First-principles data

one Co atom adsorbed on clean p(2×2)-reconstructed Si(100) with asymmetric dimers by rev-vdW-DF2 (remark: the same calculation in r2SCAN+rVV10 missed its lab check on barriers; the adatom is metastable, as it's lower once it enters or rearranges the surface; it may sink or react before it hops; it lies within the top layers, so is no ordinary adatom; probably depends on the cell's size; assumes that the spin changes freely along the path) => hopping diffusion barrier in the second easiest direction 1.178 eV
theta-Al2O3, defect pair of an oxygen vacancy and fluorine at the oxygen position, ground-state configuration along the migration path by HSE06 (remark: the pair may not be bound; a rival form or path lies close; not checked against measurements) => relaxation volume (charge +3, Fermi level at the valence band top) 4.5 Å³, relaxation volume (charge +3, Fermi level at the conduction band bottom) 26.3 Å³